Simulation summary

Formula	Symmetry	Theory	Formation energy [eV/atom]
Y6RuO12 (yttrium ruthenium oxide)	R-3, #148	r2SCAN meta-GGA	-3.28